Computed values

At the GGA-PBEsol level, La4AgAuPb4 in Cm shows an average Pb-site bond length (first coordination sphere) of 2.933 Å.